{"compound": "single Pt atom on freestanding monolayer 1H-MoS₂ with one Mo and three adjacent S atoms removed from the upper face", "method": "rev-vdW-DF2 on r2SCAN+rVV10 geometries", "remark": "not checked against measurements; a trap on the path costs more to leave; from below, a trap on the path costs more to leave; leaving the opening costs more", "energy barrier for penetration through the sheet from above, measured from the landing site [eV]": 0.06, "Eb(bottom→top) through the sheet, referenced to the landing site [eV]": 0.53}
{"compound": "isolated antimony atom on a free-standing hexagonal BN monolayer with a divacancy", "method": "RPBE on r2SCAN+rVV10 geometries", "remark": "not checked against measurements; leaving the opening costs more", "barrier to cross the sheet from its landing position [eV]": 1.54}
{"compound": "isolated gold atom on a free-standing hexagonal BN monolayer with a quadruple vacancy, formed by removing one B atom and the three atoms bonded to it", "method": "rev-vdW-DF2 on r2SCAN+rVV10 geometries", "remark": "not checked against measurements; leaving the opening costs more", "barrier to cross the sheet from its landing position [eV]": 0.19}
{"compound": "single Fe atom on freestanding monolayer 1H-WSe₂ with one W and three adjacent Se atoms removed from the upper face", "method": "r2SCAN+rVV10", "remark": "not checked against measurements; the top is a crossing of two electronic states; assumes that the spin changes freely; leaving the opening costs more", "energy barrier for penetration through the sheet from above, measured from the landing site [eV]": 0.25, "Eb(bottom→top) through the sheet, referenced to the landing site [eV]": 0.10}